Within ωB97X-D3(BJ), the reactant complex of the gas-phase oxidative addition Ir(C2H4)Cp + NH3 → IrH(C2H4)(NH2)Cp (singlet) is found to have a N-H distance (bond that the reaction breaks) of 1.02 Å, a N-H Mayer bond order (bond that the reaction breaks) of 0.96, a Ir-N distance (bond that the reaction forms) of 2.14 Å, a Ir-N Mayer bond order (bond that the reaction forms) of 0.49, a Ir-H distance (bond that the reaction forms) of 2.67 Å and a Ir-H Mayer bond order (bond that the reaction forms) of 0.00.